Crystal	Case	Functional	Result
θ-aluminium oxide	vacancy-N pair (Vac_Al–N_O), charge +3, spin 1/2, on the Al site with 4 O at a mean 1.77 Å and the O site with 3 Al at a mean 1.83 Å, about Cs symmetry, nucleus: Al with 6 O at 1.82 to 2.17 Å, 3.08 Å from the atom with the most spin	r2SCAN on HSE06 geometries	e²qQ/h of ²⁷Al 4.47 MHz; spin density integrated over the atom's Voronoi cell 0.003 electrons
aluminum nitride (AlN)	substitutional Ir impurity at the Al site, charge 0, spin 1, about C3v symmetry, nucleus: Al with 4 N at 1.85 to 1.89 Å, 3.16 Å from the atom with the most spin, mean of 6 alike	HSE06 hybrid DFT	e²qQ/h of ²⁷Al -2.86 MHz; EFG asymmetry parameter η 0.29; spin density integrated over the atom's Voronoi cell 0.019 electrons; Ns↑ − Ns↓ in the atom's PAW sphere 0.002 electrons; p-orbital spin population in the atom's PAW sphere 0.002 electrons; d-projected spin magnetization within the atom's PAW sphere 0.005 electrons